DFT results

LAK on r2SCAN geometries gives an In atom (neighbours O at 2.08, 2.11, 2.12, 2.19 and 2.27 Å; nearest metal Ga at 2.93 Å; 5.14 Å from the defect) at an O vacancy (charge +1; the missing O was bonded to 1 In, 2 Ga and 1 Zn; nearest metals Ga at 2.0 Å, In at 2.4 Å, Ga at 2.5 Å, Ga at 2.8 Å and Zn at 2.9 Å) in non-crystalline InGaZnO4 (remark: a learned potential made the glass; it may ionize in a larger cell; this form is never the stable one in HSE06) a s-orbital spin population in the atom's PAW sphere of 0.004 electrons, a l = 1 projected spin population in the atom's PAW augmentation sphere of 0.003 electrons and a d component of the site-projected spin magnetisation (PAW sphere) of 0.001 electrons.